DFT results

- bare (10-10) face of GaN, surface Ga atom (bonded to 3 N, and to Cl of the adsorbate; level with the adsorbate-free surface's top heavy atom; one of 2 alike) beside intact adsorbed ZrCl4, surface concentration Γ = 1.01 nm⁻²: PBEsol ΔSCF on r²SCAN+rVV10 geometries (remark: its lab check passed, but had no case like this) EB(Ga 2p3/2) − EB(substrate Ga 2p3/2) 0.34 eV
- magnesium oxide (MgO), pair made of a N substitutional on O and a N substitutional on O, charge +2, spin 1, about D2h symmetry, nucleus: O with 6 Mg at 2.06 to 2.17 Å, 3.41 Å from the atom with the most spin, mean of 8 alike: r²SCAN on HSE06 geometries (remark: in a test radical the isotropic part was over 25% off the all-electron value) ¹⁷O isotropic hyperfine coupling constant -0.46 MHz, anisotropic part b of the ¹⁷O hyperfine interaction (A∥ = a_iso + 2b) -0.45 MHz
- α-cristobalite SiO2(101) with 4.9 single silanols per nm², band of the Si-O stretch of OH bonded to Si (mixed with the motion of the slab's own bonds; the lower in wavenumber of 2 such; 2 modes per cell) at the reacting site after the step O-SiMe3* + SiCl4 → O-SiCl3* + SiMe3Cl (earlier: SiMe3(NMe2) binds at O-H and loses NMe2 as HNMe2), 1.6 nm² cell: rev-vdW-DF2 (remark: such values missed their lab check in r2SCAN+rVV10; the product may have lower forms) intensity-weighted mean harmonic frequency 915 cm-1
- HfSiO4 in I41/amd, Al on Si's site next to Ti on Hf's site, charge 0, spin 1/2, about Cs symmetry, nucleus: Hf with 8 O at 2.10 to 2.41 Å, 2.41 Å from the atom with the most spin: r²SCAN on HSE06 geometries net unpaired spin inside the atomic Voronoi polyhedron -0.008 electrons
- SiF₃N(CH₃)₂(a) → SiF₂N(CH₃)₂(a) + F(a) on Ti₅Si₃(0001)-Si/Ti: harmonic transition-state theory on RPBE//rev-vdW-DF2 (remark: the program warned about an electronic state; the barrier may be too low, as DFT didn't follow the whole path) log10 of the forward rate constant in s⁻¹ at 200 °C 12.2, log10 of the forward rate constant in s⁻¹ at 300 °C 12.4, log10 of the forward rate constant in s⁻¹ at 400 °C 12.5, base-10 logarithm of the per-site reverse rate constant in s⁻¹ at 300 °C and unit coverages -0.3, log10 of the reaction probability per gas-surface collision at 300 °C -1.1
- β-Si3N4(0001) with 6.0 NH2 and 6.0 NH per nm², band of the wag of NH2 bonded to Hf and Si (the 4th highest in wavenumber of 4 such; one mode per cell) at the reacting site after the step N-H* + HfBr4 → N-HfBr3* + HBr, 1.5 nm² cell: r²SCAN+rVV10 (remark: such values missed their lab check in r2SCAN+rVV10; the product may have lower forms; less sure, as it couples to atoms that were held) ω_harm 767 cm-1
- germanium (Ge), N–vacancy pair, most favourable atomic arrangement for each defect charge: r²SCAN lowest of the three principal elastic dipole components, charge -2, Fermi level pinned to the VBM (positive = lattice dilation) -24.4 eV, middle of the three eigenvalues of the elastic dipole P, charge state q = -2, Fermi level pinned at the VBM, P > 0 for expansion -16.2 eV, largest principal value of the elastic dipole tensor in charge state -2 with the Fermi level at the VBM (positive for lattice expansion) -4.7 eV
- intermediate of the gas-phase addition Ta((CH3)3CN)(N(CH3)2)3 + SiH2Cl2 → Ta(SiH2ClNC(CH3)3)(N(CH3)2)3Cl, singlet, with both the reactant and the product bonds: PW6B95-D3(BJ)//ωB97X-D3(BJ) (remark: not checked against measurements) enthalpy minus the summed enthalpies of the isolated reactants, all at 298 K -16.9 kJ mol⁻¹